Calculated properties

TM run on PdIn₂ (Fm3̄m) finished: formation energy = -0.38 eV per atom